Ta replacing Si at the Σ = 5 (310)[001] symmetrical tilt grain boundary in C1 (fluorite) CoSi2, with 1.12 solute atoms per square nanometre
functional: r2SCAN + Landauer transport
remark: this method missed its lab check on pure metals' clean boundaries; a lower structure may exist; may not be converged
excess specific resistance relative to the clean boundary: 0.13 fΩ m²
specific resistance (resistance × area): 2.48 fΩ m²
mean electron reflection probability: 66.4 %
Landauer G/A: 0.2673 ×10¹⁵ S/m²

Sn on the Cu site at the (112)[1-10] symmetric tilt grain boundary of θ-CuAl2, with 1.21 solute atoms per square nanometre
functional: PBEsol + Landauer transport
remark: the same calculation in r2SCAN missed its lab check on pure metals' clean boundaries; may include another fault beside the boundary; a lower structure may exist; may not be converged
excess specific resistance relative to the clean boundary: 0.057 fΩ m²
specific resistance (resistance × area): 0.573 fΩ m²
mean electron reflection probability: 37.1 %
Landauer G/A: 0.6467 ×10¹⁵ S/m²

bcc-Mo Σ11[1-10](113) STGB with Zn impurities, substitutional solute on the Mo site, 3.04 atoms nm⁻²
functional: LAK + Landauer transport
remark: the same calculation in r2SCAN missed its lab check on pure metals' clean boundaries; may not be converged
excess specific resistance relative to the clean boundary: 0.345 fΩ m²
specific resistance (resistance × area): 1.25 fΩ m²
mean electron reflection probability: 59.6 %
Landauer G/A: 0.4749 ×10¹⁵ S/m²

nickel impurity at the Σ5 (210)[001] symmetric tilt boundary in fcc aluminum, interstitial impurity, 5.61 impurity atoms per nm²
functional: r2SCAN + Landauer transport
remark: this method missed its lab check on pure metals' clean boundaries; may not be converged
excess specific resistance relative to the clean boundary: 0.109 fΩ m²
specific resistance (resistance × area): 0.546 fΩ m²
mean electron reflection probability: 43.5 %
Landauer G/A: 0.7974 ×10¹⁵ S/m²

Co at the Σ3(111)[1-10] coherent twin boundary in fcc Rh, substitutional solute on the Rh site, 1.33 atoms nm⁻²
functional: r2SCAN + Landauer transport
remark: this method missed its lab check on pure metals' clean boundaries; what a magnetic solute adds depends strongly on the functional; may not be converged
excess specific resistance relative to the clean boundary: 0.0534 fΩ m²
specific resistance (resistance × area): 0.127 fΩ m²
mean electron reflection probability: 21.9 %
Landauer G/A: 1.726 ×10¹⁵ S/m²

Zn at a (11-21)[1-100] STGB in hcp Ru, substitutional solute on the Ru site, 2.39 atoms nm⁻²
functional: PBEsol + Landauer transport
remark: the same calculation in r2SCAN missed its lab check on pure metals' clean boundaries; may not be converged
excess specific resistance relative to the clean boundary: 0.121 fΩ m²
specific resistance (resistance × area): 0.518 fΩ m²
mean electron reflection probability: 44.7 %
Landauer G/A: 0.8628 ×10¹⁵ S/m²

Mn-substituted Σ5 (210)[001] STGB (Ni site) of CsCl-type NiAl, with 2.73 solute atoms per square nanometre
functional: LDA + Landauer transport
remark: the same calculation in r2SCAN missed its lab check on pure metals' clean boundaries; what a magnetic solute adds depends strongly on the functional; may not be converged
excess specific resistance relative to the clean boundary: 0.258 fΩ m²
specific resistance (resistance × area): 1.03 fΩ m²
mean electron reflection probability: 51.4 %
Landauer G/A: 0.4981 ×10¹⁵ S/m²

magnesium on the Sc sublattice at the Σ5 (310)[001] symmetric tilt grain boundary in L1₂-ordered Al3Sc, with 1.89 solute atoms per square nanometre
functional: r2SCAN + Landauer transport
remark: this method missed its lab check on pure metals' clean boundaries; may not be converged
excess specific resistance relative to the clean boundary: -0.060 fΩ m²
specific resistance (resistance × area): 1.73 fΩ m²
mean electron reflection probability: 50.0 %
Landauer G/A: 0.2890 ×10¹⁵ S/m²

H at the Σ9 (114)[1-10] symmetric tilt grain boundary in fcc Cu, interstitial impurity, 0.92 impurity atoms per nm²
functional: PBEsol + Landauer transport
remark: the same calculation in r2SCAN missed its lab check on pure metals' clean boundaries; a lower structure may exist; may not be converged
excess specific resistance relative to the clean boundary: 0.015 fΩ m²
specific resistance (resistance × area): 0.133 fΩ m²
mean electron reflection probability: 13.1 %
Landauer G/A: 0.9865 ×10¹⁵ S/m²

(111)-twinned MnP-type NiSi with Ni replaced by P at the twin boundary, with 0.88 solute atoms per square nanometre
functional: r2SCAN + Landauer transport
remark: this method missed its lab check on pure metals' clean boundaries; may not be converged
excess specific resistance relative to the clean boundary: -0.14 fΩ m²
specific resistance (resistance × area): 1.41 fΩ m²
mean electron reflection probability: 46.4 %
Landauer G/A: 0.3281 ×10¹⁵ S/m²

F segregated to the Σ3 (112)[1-10] coherent twin STGB in body-centred cubic W, substitutional solute on the W site, 2.71 atoms nm⁻²
functional: PBEsol + Landauer transport
remark: the same calculation in r2SCAN missed its lab check on pure metals' clean boundaries; may not be converged
excess specific resistance relative to the clean boundary: 0.407 fΩ m²
specific resistance (resistance × area): 1.37 fΩ m²
mean electron reflection probability: 55.8 %
Landauer G/A: 0.4069 ×10¹⁵ S/m²

H-decorated Σ11 (113)[1-10] STGB of FCC Ir, interstitial impurity, 1.17 impurity atoms per nm²
functional: PBEsol+SOC + Landauer transport
remark: the same calculation in r2SCAN missed its lab check on pure metals' clean boundaries; may not be converged
excess specific resistance relative to the clean boundary: 0.006 fΩ m²
specific resistance (resistance × area): 0.334 fΩ m²
mean electron reflection probability: 39.3 %
Landauer G/A: 1.176 ×10¹⁵ S/m²